DFT results

Ru(0001)-p(2×2)-O (θ = 1/4, hcp sites), Cl atom (in Cl2Ge; bonded to Ge, and to Ru of the surface) of reacted GeCl4 (split into Cl2Ge (on O and Ru) and 2 × Cl (on Ru)), adsorbed at a surface density of 0.99 × 10¹⁴ per cm²
functional: PBEsol ΔSCF on r2SCAN+rVV10 geometries
remark: its lab check passed, but had no case like this; other products may be lower
Cl 2p3/2 binding energy (referenced to the Fermi level, calibrated to one measured line): 198.25 eV